Simulation summary

Crystal & Symmetry & Method & Result \\
\hline
La3Sn & Pm-3m & DFT-r2SCAN & ε′(633 nm) -7.9; ε$_2$ at 633 nm 20 \\
La$_3$N$_2$Se & P$\bar{3}$m1 & DFT-r2SCAN & principal EFG component V$_{zz}$ at the N site 0.44 ×10²¹ V/m²; asymmetry parameter η of the N EFG tensor 0.00; magnitude of the N quadrupole coupling constant 0.215 MHz; highest pure quadrupole resonance frequency of nitrogen 0.161 MHz; principal EFG component V$_{zz}$ at the Se site 3.12 ×10²¹ V/m²; asymmetry parameter η of the Se EFG tensor 0.00 \\